DFT results

Q: What does r2SCAN+rVV10 give for an O vacancy at the 180° domain boundary on the (010) plane in polar Pca2₁ HfO2 (with the tetragonal pattern kept and the polar layers in register, at -1% biaxial strain across the polar axis, charge 0, defect at (0.25, 0.25, 0.25) of the non-polar parent's cell, 4-fold O site, one defect per 53 Å² of wall) (remark: not checked against measurements)?
A: The defect–domain-wall binding energy (positive = attractive) is -0.002 eV and the magnitude of the energy change of the defect from one domain to the other is 0.000 eV.